We ran HSE06 with spin–orbit coupling on CB electrons in HfTi2Ni4Sb4 (space group I-42m, No. 121) and found that its Seebeck coefficient (1e+18 cm⁻³ doping, 600 K) is -646 uV/K, its Seebeck coefficient (1e+19 cm⁻³ doping, 600 K) is -452 uV/K, its Seebeck coefficient (1e+20 cm⁻³ doping, 600 K) is -260 uV/K and its Seebeck coefficient (1e+21 cm⁻³ doping, 600 K) is -101 uV/K.
We ran r2SCAN with spin–orbit coupling on CB electrons in MgMoO4 (space group I4_1/amd, No. 141) and found that its Seebeck coefficient (1e+18 cm⁻³ doping, 600 K) is -692 uV/K, its Seebeck coefficient (1e+19 cm⁻³ doping, 600 K) is -495 uV/K, its Seebeck coefficient (1e+20 cm⁻³ doping, 600 K) is -304 uV/K and its Seebeck coefficient (1e+21 cm⁻³ doping, 600 K) is -152 uV/K.
We ran r2SCAN with spin–orbit coupling on CB electrons in LiBaBS3 (space group P2_1/c, No. 14) and found that its Seebeck coefficient (1e+18 cm⁻³ doping, 600 K) is -556 uV/K, its Seebeck coefficient (1e+19 cm⁻³ doping, 600 K) is -359 uV/K, its Seebeck coefficient (1e+20 cm⁻³ doping, 600 K) is -174 uV/K and its Seebeck coefficient (1e+21 cm⁻³ doping, 600 K) is -63 uV/K.
When mobile holes (h⁺) in phenacite-type Li2MoO4 is calculated with HSE06 with spin–orbit coupling (remark: The holes are so heavy that they may hop rather than move in bands, which the calculation assumes), the Seebeck coefficient (1e+18 cm⁻³ doping, 600 K) is 797 uV/K, the Seebeck coefficient (1e+19 cm⁻³ doping, 600 K) is 598 uV/K, the Seebeck coefficient (1e+20 cm⁻³ doping, 600 K) is 400 uV/K and the Seebeck coefficient (1e+21 cm⁻³ doping, 600 K) is 199 uV/K.